Formula; Case; Theory; Remark; Result
InGaZnO4 (amorphous, quench rate = 3 K/ps); "Zn atom (bonded to 5 O; 3.44 Å from the defect) at interstitial H (charge +1; as a hydroxyl; nearest metals Zn at 2.3 Å, Ga at 2.4 Å, Zn at 2.4 Å, In at 2.6 Å and Zn at 2.7 Å)"; r2SCAN; "such values missed their lab check; a learned potential made the glass"; "QCC C_Q for Zn-67 26.9 MHz; electric field gradient asymmetry parameter 0.24"
amorphous In-Ga-Zn oxide (In:Ga:Zn = 2:1:2); "Zn atom (bonded to 3 O; 3.65 Å from the defect) at interstitial H (charge +1; as a hydroxyl; nearest metals In at 2.6 Å, Zn at 2.7 Å, In at 2.7 Å, In at 2.7 Å and In at 2.8 Å)"; LAK on r²SCAN geometries; "such values missed their lab check; a learned potential made the glass"; QCC C_Q for Zn-67 56.0 MHz
amorphous In-Ga-Zn oxide (In:Ga:Zn = 2:1:1); "Zn atom (with a share of the trapped electrons; neighbours O at 1.94 and 2.07 Å; H at 1.77 Å; nearest metal In at 2.56 Å; 1.47 Å from the defect) at an O vacancy holding one H (charge -1; as H on metal; the missing O was bonded to 2 In and 2 Zn; nearest metals Zn at 1.5 Å, Zn at 2.1 Å, In at 2.5 Å, In at 2.5 Å and In at 2.9 Å)"; r2SCAN; "such values missed their lab check; a learned potential made the glass; it may ionize in a larger cell; metals trap two of the electrons, and in HSE06 such forms are almost never as stable as charge +1; includes a lasting rearrangement of the glass"; "QCC C_Q for Zn-67 -21.0 MHz; electric field gradient asymmetry parameter 0.31"
a-InGaZnO (In:Ga:Zn = 4:2:3); "Zn atom (bonded to 3 O; to 4 O without the defect; 2.62 Å from the defect) at an O vacancy holding one H (charge +1; as H on metal; the missing O was bonded to 2 In and 2 Zn; nearest metals In at 2.0 Å, Zn at 2.2 Å, In at 2.3 Å, Zn at 2.6 Å and In at 3.4 Å)"; LAK on r²SCAN geometries; "such values missed their lab check; a learned potential made the glass"; QCC C_Q for Zn-67 55.6 MHz